First-principles data

Calculations on Ni(CH2CHCH2)2* + H* → Ni(CH2CHCH2)* + CH3CHCH2* on δ-Ni2Si(100) (Ni termination, b < a < c) with harmonic transition-state theory on rev-vdW-DF2 (remark: this method missed its lab check on barriers; the barrier may be far too high, as the path may not begin at the reactant's lowest pose) yield a log10(kf/s⁻¹) at 200 °C, per site at unit coverages of 6.2, a log10(kf/s⁻¹) at 300 °C, per site at unit coverages of 7.4, a log10(kf/s⁻¹) at 400 °C, per site at unit coverages of 8.2 and a log₁₀(k_−1/s⁻¹), reverse step, per site with θ = 1 for each reacting adsorbate, T = 300 °C of 1.2.
Calculations on the reaction Ru(cymene)(tmm)* + O* → Ru(cyclo[C(C(CH3)2)CHCHC(CH3)CHCH])(tmm)* + OH* on Ru(0001) (cymene: p-cymene, tmm: trimethylenemethane) with harmonic transition-state theory on r2SCAN+rVV10//rev-vdW-DF2 (remark: the same calculation in rev-vdW-DF2 missed its lab check on barriers; only an estimate, as no saddle converged) yield a log10(kf/s⁻¹) at 200 °C, per site at unit coverages of -1.7, a log10(kf/s⁻¹) at 300 °C, per site at unit coverages of 0.8, a log10(kf/s⁻¹) at 400 °C, per site at unit coverages of 2.6 and a log₁₀(k_−1/s⁻¹), reverse step, per site with θ = 1 for each reacting adsorbate, T = 300 °C of -22.2.
Calculations on the elementary step Al(CH3)2Cl2* + * → Al(CH3)2Cl* + Cl* on Al3Ta(110) with Al termination with harmonic transition-state theory on rev-vdW-DF2 (remark: this method missed its lab check on barriers; an earlier saddle may be higher) yield a log10 kf(200 °C) in s⁻¹ of 6.8, a log10 kf(300 °C) in s⁻¹ of 7.9, a log10 kf(400 °C) in s⁻¹ of 8.7 and a log₁₀(k_−1/s⁻¹), reverse step, per site with θ = 1 for each reacting adsorbate, T = 300 °C of 6.7.
Calculations on the H-elimination step cyclo[CCCH2CH2CCHCH2CH]* → cyclo[CCCH2CH2CCCH2CH]* + H* on an Ir(111) slab with harmonic transition-state theory on optB88-vdW//rev-vdW-DF2 (remark: the same calculation in rev-vdW-DF2 missed its lab check on barriers) yield a log10 kf(200 °C) in s⁻¹ of 6.0, a log10 kf(300 °C) in s⁻¹ of 7.3, a log10 kf(400 °C) in s⁻¹ of 8.2 and a log₁₀(k_−1/s⁻¹), reverse step, per site with θ = 1 for each reacting adsorbate, T = 300 °C of 5.9.
With harmonic transition-state theory on optB88-vdW//rev-vdW-DF2, we obtain for the reaction Rh(CH2CHCH2)(CO)2* + O* → Rh(CH2CHCH)(CO)2* + OH* on Rh(211) (remark: the same calculation in rev-vdW-DF2 missed its lab check on barriers) a log10(kf/s⁻¹) at 200 °C, per site at unit coverages of -1.7, a log10(kf/s⁻¹) at 300 °C, per site at unit coverages of 0.9, a log10(kf/s⁻¹) at 400 °C, per site at unit coverages of 2.8 and a log₁₀(k_−1/s⁻¹), reverse step, per site with θ = 1 for each reacting adsorbate, T = 300 °C of -0.8.
Calculations on the Ti(NH3)F2* fragmentation step giving TiF2* + NH3* on a TiN(100) slab with an N/Ti mixed termination with harmonic transition-state theory on r2SCAN+rVV10//rev-vdW-DF2 (remark: the same calculation in rev-vdW-DF2 missed its lab check on barriers) yield a log10 kf(200 °C) in s⁻¹ of 6.5, a log10 kf(300 °C) in s⁻¹ of 7.5, a log10 kf(400 °C) in s⁻¹ of 8.3 and a log₁₀(k_−1/s⁻¹), reverse step, per site with θ = 1 for each reacting adsorbate, T = 300 °C of 9.6.
With harmonic transition-state theory on RPBE//rev-vdW-DF2, we obtain for the conversion of adsorbed W(OH)F4 and adsorbed hydrogen into adsorbed WF4 and adsorbed H2O on W(110) (remark: the saddle is only one stage's, and another may be higher; DFT didn't follow the whole path) a log10(kf/s⁻¹) at 200 °C, per site at unit coverages of -5.6, a log10(kf/s⁻¹) at 300 °C, per site at unit coverages of -2.3, a log10(kf/s⁻¹) at 400 °C, per site at unit coverages of 0.0 and a log₁₀(k_−1/s⁻¹), reverse step, per site with θ = 1 for each reacting adsorbate, T = 300 °C of 3.1.
Calculations on the elementary step CH3C(CH3)O* + * → CH3C(CH2)O* + H* on Mo(110) with harmonic transition-state theory on RPBE//rev-vdW-DF2 yield a log10 kf(200 °C) in s⁻¹ of 8.6, a log10 kf(300 °C) in s⁻¹ of 9.4, a log10 kf(400 °C) in s⁻¹ of 9.9, a log₁₀(k_−1/s⁻¹), reverse step, per site with θ = 1 for each reacting adsorbate, T = 300 °C of 3.8 and a reactive sticking coefficient at 300 °C (log10) of -3.1.
Calculations on the reaction SiN(C(CH3)(NCH(CH3)2))(CH(CH3)2)* → iPr-amd* + Si* on Si-terminated CoSi2(111) (iPr-amd: N,N'-diisopropylacetamidinate) with harmonic transition-state theory on RPBE//rev-vdW-DF2 (remark: a much lower path may exist) yield a log10 kf(200 °C) in s⁻¹ of -8.4, a log10 kf(300 °C) in s⁻¹ of -4.6, a log10 kf(400 °C) in s⁻¹ of -2.0 and a log₁₀(k_−1/s⁻¹), reverse step, per site with θ = 1 for each reacting adsorbate, T = 300 °C of 5.2.
With harmonic transition-state theory on optB88-vdW//rev-vdW-DF2, we obtain for the elementary step CH3NH* + * → CH3* + NH* on Cu(111) (remark: the same calculation in rev-vdW-DF2 missed its lab check on barriers) a log10 kf(200 °C) in s⁻¹ of -4.1, a log10 kf(300 °C) in s⁻¹ of -1.1, a log10 kf(400 °C) in s⁻¹ of 1.0 and a log₁₀(k_−1/s⁻¹), reverse step, per site with θ = 1 for each reacting adsorbate, T = 300 °C of 2.7.
With harmonic transition-state theory on optB88-vdW//rev-vdW-DF2, we obtain for the reaction (MeCp)* → cyclo[C(CH2)CHCHCHCH]* + H* on Sc/Si-terminated ScSi(010) (axes c < a < b) (remark: the same calculation in rev-vdW-DF2 missed its lab check on barriers) a log10 kf(200 °C) in s⁻¹ of 4.0, a log10 kf(300 °C) in s⁻¹ of 5.6, a log10 kf(400 °C) in s⁻¹ of 6.7 and a log₁₀(k_−1/s⁻¹), reverse step, per site with θ = 1 for each reacting adsorbate, T = 300 °C of 3.9.
Calculations on the elementary step Al(N(CH3)2)F* → N(CH3)2* + AlF* over CoAl(110) (Al/Co-terminated) with harmonic transition-state theory on r2SCAN+rVV10//rev-vdW-DF2 (remark: the same calculation in rev-vdW-DF2 missed its lab check on barriers; the slab's lower magnetic state isn't used) yield a log10 kf(200 °C) in s⁻¹ of 8.7, a log10 kf(300 °C) in s⁻¹ of 9.3, a log10 kf(400 °C) in s⁻¹ of 9.8 and a log₁₀(k_−1/s⁻¹), reverse step, per site with θ = 1 for each reacting adsorbate, T = 300 °C of 9.0.
Calculations on the elementary step SiHF* + * → SiF* + H* on NiSi2(111) with Si termination with harmonic transition-state theory on optB88-vdW//rev-vdW-DF2 (remark: the same calculation in rev-vdW-DF2 missed its lab check on barriers) yield a log10 kf(200 °C) in s⁻¹ of 8.4, a log10 kf(300 °C) in s⁻¹ of 9.2, a log10 kf(400 °C) in s⁻¹ of 9.8 and a log₁₀(k_−1/s⁻¹), reverse step, per site with θ = 1 for each reacting adsorbate, T = 300 °C of 9.8.
With harmonic transition-state theory on r2SCAN+rVV10//rev-vdW-DF2, we obtain for CHC* → CH* + C* on Al/Rh-terminated RhAl(110) (remark: the same calculation in rev-vdW-DF2 missed its lab check on barriers) a log10 kf(200 °C) in s⁻¹ of -10.9, a log10 kf(300 °C) in s⁻¹ of -6.8, a log10 kf(400 °C) in s⁻¹ of -3.9 and a log₁₀(k_−1/s⁻¹), reverse step, per site with θ = 1 for each reacting adsorbate, T = 300 °C of 6.7.
Calculations on the reaction Al(CH3)2Cl2* + TiCl3* → Ti(CH3)Cl3* + Al(CH3)Cl2* on Al-terminated γ-TiAl(110) with harmonic transition-state theory on RPBE//rev-vdW-DF2 (remark: may include the slab's own magnetism; the saddle is only one stage's, and another may be higher; DFT didn't follow the whole path; the saddle is mainly another motion than the bond's breaking) yield a log10(kf/s⁻¹) at 200 °C, per site at unit coverages of -0.3, a log10(kf/s⁻¹) at 300 °C, per site at unit coverages of 1.7 and a log10(kf/s⁻¹) at 400 °C, per site at unit coverages of 3.1.
Calculations on the reaction Nb(CH3)* → Nb* + CH3* on Si-terminated NbSi2(10-12) with harmonic transition-state theory on optB88-vdW//rev-vdW-DF2 (remark: the same calculation in rev-vdW-DF2 missed its lab check on barriers; the saddle has no imaginary mode on a rigid slab; an earlier saddle may be higher; the saddle is mainly another motion than the bond's breaking) yield a log10 kf(200 °C) in s⁻¹ of 5.7, a log10 kf(300 °C) in s⁻¹ of 6.8 and a log10 kf(400 °C) in s⁻¹ of 7.5.